Calculated properties

La4Rh7P6 (Im-3m)
functional: DFT-r2SCAN
abs. cross section per particle volume (small sphere in water, 400–700 nm): 16 μm²/μm³
abs. cross section per particle volume (small sphere in water, 700–1350 nm): 5.9 μm²/μm³

W2Co3Si (P63/mmc)
functional: DFT-r2SCAN
abs. cross section per particle volume (small sphere in water, 400–700 nm): 10 μm²/μm³
abs. cross section per particle volume (small sphere in water, 700–1350 nm): 3.8 μm²/μm³

tetragonal Ba2Zn4GaSi3 (barium zinc gallium silicide) (P-4m2)
functional: DFT-r2SCAN
abs. cross section per particle volume (small sphere in water, 400–700 nm): 11 μm²/μm³
abs. cross section per particle volume (small sphere in water, 700–1350 nm): 7.2 μm²/μm³

TaNb4Sn (C2/m)
functional: DFT-r2SCAN
abs. cross section per particle volume (small sphere in water, 400–700 nm): 12 μm²/μm³
abs. cross section per particle volume (small sphere in water, 700–1350 nm): 4.4 μm²/μm³

rhombohedral La-Rh compound La3Rh2 (R-3c)
functional: DFT-r2SCAN
abs. cross section per particle volume (small sphere in water, 400–700 nm): 14 μm²/μm³
abs. cross section per particle volume (small sphere in water, 700–1350 nm): 5.4 μm²/μm³

orthorhombic Nb2Rh5Si (niobium rhodium silicide) (Pbam)
functional: DFT-r2SCAN
abs. cross section per particle volume (small sphere in water, 400–700 nm): 6.6 μm²/μm³
abs. cross section per particle volume (small sphere in water, 700–1350 nm): 3.1 μm²/μm³

tetragonal TbTiGe (terbium titanium germanide) (I4/mmm)
functional: DFT-r2SCAN
abs. cross section per particle volume (small sphere in water, 400–700 nm): 15 μm²/μm³
abs. cross section per particle volume (small sphere in water, 700–1350 nm): 5.4 μm²/μm³

LaMg4Rh (Pmma)
functional: DFT-r2SCAN
abs. cross section per particle volume (small sphere in water, 400–700 nm): 24 μm²/μm³
abs. cross section per particle volume (small sphere in water, 700–1350 nm): 5.1 μm²/μm³

Sc3Ni4Sn2Si2 (Immm)
functional: DFT-r2SCAN
abs. cross section per particle volume (small sphere in water, 400–700 nm): 14 μm²/μm³
abs. cross section per particle volume (small sphere in water, 700–1350 nm): 5.0 μm²/μm³

orthorhombic Y-Cu-Ga compound YCu6Ga6 (Immm)
functional: DFT-r2SCAN
abs. cross section per particle volume (small sphere in water, 400–700 nm): 12 μm²/μm³
abs. cross section per particle volume (small sphere in water, 700–1350 nm): 4.6 μm²/μm³

tetragonal LaScRuSi2 (lanthanum scandium ruthenium silicide) (I-4m2)
functional: DFT-r2SCAN
abs. cross section per particle volume (small sphere in water, 400–700 nm): 13 μm²/μm³
abs. cross section per particle volume (small sphere in water, 700–1350 nm): 4.6 μm²/μm³

orthorhombic Sr2Pt8As (strontium platinum arsenide) (Amm2)
functional: DFT-r2SCAN
abs. cross section per particle volume (small sphere in water, 400–700 nm): 17 μm²/μm³
abs. cross section per particle volume (small sphere in water, 700–1350 nm): 4.4 μm²/μm³

Sr4PdCu3 (Pmm2)
functional: DFT-r2SCAN
abs. cross section per particle volume (small sphere in water, 400–700 nm): 33 μm²/μm³
abs. cross section per particle volume (small sphere in water, 700–1350 nm): 8.3 μm²/μm³

orthorhombic Sr-Pt-Al compound SrPtAl (Pnma)
functional: DFT-r2SCAN
abs. cross section per particle volume (small sphere in water, 400–700 nm): 23 μm²/μm³
abs. cross section per particle volume (small sphere in water, 700–1350 nm): 6.0 μm²/μm³

Co3Rh (Pmm2)
functional: DFT-r2SCAN
abs. cross section per particle volume (small sphere in water, 400–700 nm): 10 μm²/μm³
abs. cross section per particle volume (small sphere in water, 700–1350 nm): 3.3 μm²/μm³

orthorhombic Y-Ga-Sn compound YGa2Sn2 (Cmcm)
functional: DFT-r2SCAN
abs. cross section per particle volume (small sphere in water, 400–700 nm): 8.6 μm²/μm³
abs. cross section per particle volume (small sphere in water, 700–1350 nm): 2.2 μm²/μm³

tetragonal Ba2Pt4InSb3 (barium platinum indium antimonide) (P-4m2)
functional: DFT-r2SCAN
abs. cross section per particle volume (small sphere in water, 400–700 nm): 24 μm²/μm³
abs. cross section per particle volume (small sphere in water, 700–1350 nm): 7.5 μm²/μm³

hexagonal ZrIr3B2 (zirconium iridium boride) (P6/mmm)
functional: DFT-r2SCAN
abs. cross section per particle volume (small sphere in water, 400–700 nm): 12 μm²/μm³
abs. cross section per particle volume (small sphere in water, 700–1350 nm): 3.9 μm²/μm³

tetragonal Fe8As (iron arsenide) (I4/mmm)
functional: DFT-r2SCAN
abs. cross section per particle volume (small sphere in water, 400–700 nm): 15 μm²/μm³
abs. cross section per particle volume (small sphere in water, 700–1350 nm): 4.7 μm²/μm³

tetragonal Mg2Ir4In2B (magnesium iridium indium boride) (I4/mmm)
functional: DFT-r2SCAN
abs. cross section per particle volume (small sphere in water, 400–700 nm): 18 μm²/μm³
abs. cross section per particle volume (small sphere in water, 700–1350 nm): 7.8 μm²/μm³

tetragonal Ba-Pt-Cu-Zn compound Ba2Pt3CuZn4 (P-4m2)
functional: DFT-r2SCAN
abs. cross section per particle volume (small sphere in water, 400–700 nm): 22 μm²/μm³
abs. cross section per particle volume (small sphere in water, 700–1350 nm): 5.3 μm²/μm³

tetragonal SrPt2AlGe (strontium platinum aluminum germanide) (P4/nmm)
functional: DFT-r2SCAN
abs. cross section per particle volume (small sphere in water, 400–700 nm): 32 μm²/μm³
abs. cross section per particle volume (small sphere in water, 700–1350 nm): 5.7 μm²/μm³

hexagonal TiMnC (titanium manganese carbide) (P-62m)
functional: DFT-r2SCAN
abs. cross section per particle volume (small sphere in water, 400–700 nm): 6.8 μm²/μm³
abs. cross section per particle volume (small sphere in water, 700–1350 nm): 2.6 μm²/μm³

orthorhombic CaPd4P2 (calcium palladium phosphide) (Cmmm)
functional: DFT-r2SCAN
abs. cross section per particle volume (small sphere in water, 400–700 nm): 21 μm²/μm³
abs. cross section per particle volume (small sphere in water, 700–1350 nm): 5.6 μm²/μm³